{"formula": "Ca6Mn7O24Sr2Ti", "sg": "P1", "xc": "hybrid DFT (HSE06)", "theoretical band gap [eV]": 1.83}